Task: estimate the MN15-L result for tetragonal BeHgSiSe4 in I-4 (on the lattice of BeHgGeSe4).
Answer: calculated band gap 1.9 eV

Q: What does HSE06 hybrid DFT give for trigonal ScCsSe2O8 in P-3m1?
A: The calculated band gap is 5.8 eV.

Q: What does HSE06 hybrid DFT give for tetragonal RbKHfCl6 in I-4?
A: The calculated band gap is 5.7 eV.

Measurements on unstrained Mo3S4 (Mo6PbS8 type, R-3) find a band gap of 0 eV (a metal, no gap).
Task: estimate the non-SCC DFTB+LJ (tight binding) result for Chevrel-phase Mo3S4 (+4.5% shear strain between [11-20] and [0001]) (remark: doubtful: so small a gap may close between the k-points).
Answer: calculated band gap 0.0 eV

Task: estimate the DD-PBE0 result for rhombohedral NaYIn2Br6 in R3.
Answer: calculated band gap 4.7 eV

Task: estimate the HSE06 hybrid DFT result for tetragonal MgZrCuRh in P-42m.
Answer: calculated band gap 0.0 eV

Task: estimate the DD-RSH-CAM result for RhSBr in P3m1.
Answer: calculated band gap 1.9 eV

Task: estimate the r2SCAN meta-GGA result for AuSn4InSb4 in P2 (at 6 GPa).
Answer: calculated band gap 0.0 eV